BLYP+D3(BJ) run on C9H6AuClN3PS3 (space group No. 2), at p = 6 GPa finished: directionally averaged hole effective mass (harmonic mean) = 1.460 m0
MGGAC run on C10H10O4S2 (space group No. 2), at p = 2 GPa finished: directionally averaged hole effective mass (harmonic mean) = 1.413 m0